First-principles data

Crystal; Symmetry; Functional; E_form [eV per atom]
AuC4CuRb2; No. 47; PET-OMat-S (machine-learned potential); 0.2